Simulation summary

crystal	symmetry	case	theory	remark	result
Ru3NbN4	Pm-3m	-	DFT (LDA)	doubtful	enthalpy of formation -0.01 eV/atom
CsMg2NaP2	P4mm	-	PET-MAD-S 1.6 (machine-learned potential)	-	volume 27.0 Å3/atom
AgGeO4Sc	I-4	-	DFT-HSE06	-	calculated E_gap 3.59 eV
AgBaLaS2Se	Cmcm	-	DFT-HSE06	-	crystal density 5.233 g/cm^3; average nearest-neighbor distance 2.732 angstrom; unit-cell edge length a 4.269 angstrom; cell length b 14.09 angstrom; c-axis length 11.12 angstrom; average distance from the Ag site to its 4 nearest neighbors 2.594 angstrom
F5Li2MoO	Cm	-	DFT-PBEsol	without LO-TO splitting	highest-frequency Γ mode without LO–TO splitting 961 cm-1
AsGa2P	P3m1	-	DFT-PBEsol	-	volume 21.3 Å3/atom
B6P	R-3m	-	DFT-r2SCAN	-	conduction-band effective mass 0.36 m_e
CaGe2Ir2	Fmmm	-	PET-OMAD-S (machine-learned potential)	-	highest Γ-point phonon frequency of the simulation cell 281.5 cm-1
Ge6STe5	P-3m1	-	MACE-MPA-0 (machine-learned potential)	-	second-order elastic constant C44 51.18 GPa; ν_VRH 0.245; polycrystalline longitudinal sound velocity 3.965 km/s; polycrystalline shear wave velocity 2.304 km/s; θD^el 257.4 K
AgAsBa2	R-3m	-	TASK	-	calculated E_gap 1.46 eV
As3SbSn2Zn2	C2	-0.8% biaxial strain parallel to (001)	DFT-r2SCAN	-	volume 26.5 Å3/atom
LiLuNiSn	F-43m	-1% biaxial strain parallel to (001)	DFT-HSE06	-	lowest optical-branch frequency at the BZ center (negative for an imaginary mode) 144.1 cm-1
Ba2Br2O2Zn	C2/m	-	DFT-r2SCAN	-	conduction-band effective mass 0.41 m_e
Ga4InSb5	Imm2	-	PET-OMAD-S (machine-learned potential)	-	incompressibility 46 GPa
ZrIn6	Fm-3m	-	AM05	-	density of electronic states g(E) within roughly 0.2 eV on either side of the Fermi level 0.515 states/eV per atom
AsRuTa	F-43m	(111) in-plane biaxial strain of +3%, no out-of-plane cell relaxation	DFT-r2SCAN	-	calculated Eg^dir 0.669 eV